1. Rb2IF (space group P4/nmm): r2SCAN meta-GGA electronic band gap at the r2SCAN level without SOC 4.80 eV